We ran harmonic transition-state theory on RPBE//rev-vdW-DF2 on CHCHC(ads) → CHC(ads) + CH(ads) on Mo(321) and found that its 200 °C forward rate constant, log10(k/s⁻¹) is 2.0, its 300 °C forward rate constant, log10(k/s⁻¹) is 3.9, its 400 °C forward rate constant, log10(k/s⁻¹) is 5.4 and its log10 of the site-normalized backward rate constant in s⁻¹ at unit coverages, 300 °C is 1.4.